DFT results

band alignment (HSE06, as a correction to r²SCAN) run on scandium orthoniobate (C2/c), (010) face finished: CBO with respect to cubic SiC (HSE06) = 0.27 eV, HSE06 valence band offset (hole barrier) from cubic SiC = 2.43 eV, min(CBO, VBO) vs. cubic SiC (HSE06, most stable face) = 0.27 eV
band alignment (HSE06, as a correction to r²SCAN) run on HfTiO4 (P21212), (111) surface (remark: about 0.6 eV less on a face of like energy) finished: CBO with respect to cubic SiC (HSE06) = 0.26 eV, min(CBO, VBO) vs. cubic SiC (HSE06, most stable face) = 0.26 eV
band alignment (HSE06, as a correction to r²SCAN) run on scandium orthotantalate (C2/c), (010) face finished: CBO with respect to cubic SiC (HSE06) = 0.59 eV, HSE06 valence band offset (hole barrier) from cubic SiC = 2.61 eV, min(CBO, VBO) vs. cubic SiC (HSE06, most stable face) = 0.59 eV
band alignment (HSE06, as a correction to r²SCAN) run on magnesium ditantalate (P4₂/mnm), (110) face finished: CBO with respect to cubic SiC (HSE06) = 0.15 eV, HSE06 valence band offset (hole barrier) from cubic SiC = 2.07 eV, min(CBO, VBO) vs. cubic SiC (HSE06, most stable face) = 0.15 eV
band alignment (HSE06, as a correction to r²SCAN) run on M-type holmium orthotantalate, (010) face (remark: 4f levels left out) finished: CBO with respect to cubic SiC (HSE06) = 1.37 eV, HSE06 valence band offset (hole barrier) from cubic SiC = 2.12 eV, min(CBO, VBO) vs. cubic SiC (HSE06, most stable face) = 1.37 eV
band alignment (HSE06, as a correction to r²SCAN) run on bismuth vanadium tetraoxide (Pbcn), (010) face finished: CBO with respect to cubic SiC (HSE06) = -0.03 eV, HSE06 valence band offset (hole barrier) from cubic SiC = 1.72 eV, min(CBO, VBO) vs. cubic SiC (HSE06, most stable face) = -0.03 eV
band alignment (HSE06, as a correction to r²SCAN) run on Sr2MgTeO6 (C2/m), (110) surface (remark: about 2.2 eV less on a face of like energy) finished: CBO with respect to cubic SiC (HSE06) = 3.62 eV
band alignment (HSE06, as a correction to r²SCAN) run on CaTe2O5 (P21/c), (100) surface finished: CBO with respect to cubic SiC (HSE06) = 1.46 eV, HSE06 valence band offset (hole barrier) from cubic SiC = 1.03 eV, min(CBO, VBO) vs. cubic SiC (HSE06, most stable face) = 1.03 eV
band alignment (HSE06, as a correction to r²SCAN) run on BiO₄Sm (C2/c), (021) face (remark: 4f levels left out) finished: CBO with respect to cubic SiC (HSE06) = -0.74 eV, HSE06 valence band offset (hole barrier) from cubic SiC = 0.75 eV, min(CBO, VBO) vs. cubic SiC (HSE06, most stable face) = -0.74 eV
band alignment (HSE06, as a correction to r²SCAN) run on BO₃Tl (R3̄c), (101̄4) face finished: CBO with respect to cubic SiC (HSE06) = -1.32 eV, HSE06 valence band offset (hole barrier) from cubic SiC = 1.39 eV, min(CBO, VBO) vs. cubic SiC (HSE06, most stable face) = -1.32 eV
band alignment (HSE06, as a correction to r²SCAN) run on scheelite lanthanum orthoniobate, (001) face finished: CBO with respect to cubic SiC (HSE06) = 2.03 eV, HSE06 valence band offset (hole barrier) from cubic SiC = 1.51 eV, min(CBO, VBO) vs. cubic SiC (HSE06, most stable face) = 1.51 eV
band alignment (HSE06, as a correction to r²SCAN) run on SrTa2O6 (Pnma), (201) surface finished: CBO with respect to cubic SiC (HSE06) = 1.96 eV, HSE06 valence band offset (hole barrier) from cubic SiC = 0.64 eV, min(CBO, VBO) vs. cubic SiC (HSE06, most stable face) = 0.64 eV
band alignment (HSE06, as a correction to r²SCAN) run on LuTiO3Br (C2/m), (001) surface, atoms: as cut, against: SiC finished: CBO with respect to cubic SiC (HSE06) = 0.98 eV, HSE06 valence band offset (hole barrier) from cubic SiC = 1.03 eV, HSE06 minimum band offset with respect to cubic SiC = 0.98 eV
band alignment (HSE06, as a correction to r²SCAN) run on M-yttrium orthotantalate, (010) face finished: CBO with respect to cubic SiC (HSE06) = 1.44 eV, HSE06 valence band offset (hole barrier) from cubic SiC = 2.04 eV, min(CBO, VBO) vs. cubic SiC (HSE06, most stable face) = 1.44 eV
band alignment (HSE06, as a correction to r²SCAN) run on M-samarium orthotantalate, (010) face (remark: 4f levels left out) finished: CBO with respect to cubic SiC (HSE06) = 1.67 eV, HSE06 valence band offset (hole barrier) from cubic SiC = 1.78 eV, min(CBO, VBO) vs. cubic SiC (HSE06, most stable face) = 1.67 eV
band alignment (HSE06, as a correction to r²SCAN) run on Ca₃MoO₆ (P2₁/c), (001) face, against: SiC (remark: from the mean of two faces 0.9 eV apart; about 0.8 eV less on a face of like energy) finished: CBO with respect to cubic SiC (HSE06) = 1.64 eV